Calculated properties

When HfCu2SeS2 (No. 11) is calculated with r²SCAN, the crystal density is 6.152 g/cm^3, the average nearest-neighbor distance is 2.334 angstrom, the a-axis lattice constant is 6.387 angstrom, the unit-cell edge length b is 3.730 angstrom, the c is 10.19 angstrom and the angle β between the conventional lattice vectors a and c is 94.07 °.

When Sn5Si4Ge (No. 8) is calculated with r²SCAN, the crystal density is 4.736 g/cm^3, the average nearest-neighbor distance is 2.521 angstrom, the a-axis lattice constant is 22.14 angstrom, the unit-cell edge length b is 4.224 angstrom, the c is 6.061 angstrom and the angle β between the conventional lattice vectors a and c is 105.6 °.

When Nb3Ta5N12 (No. 6) is calculated with r²SCAN, the crystal density is 11.20 g/cm^3, the average nearest-neighbor distance is 2.124 angstrom, the a-axis lattice constant is 8.156 angstrom, the unit-cell edge length b is 2.987 angstrom, the c is 8.225 angstrom and the angle β between the conventional lattice vectors a and c is 91.73 °.

We ran HSE06+D3 on ScBiSb2S3Te3 (Pm) and found that its crystal density is 5.630 g/cm^3, its average nearest-neighbor distance is 2.713 angstrom, its a-axis lattice constant is 7.058 angstrom, its unit-cell edge length b is 4.011 angstrom, its c is 10.52 angstrom and its angle β between the conventional lattice vectors a and c is 104.7 °.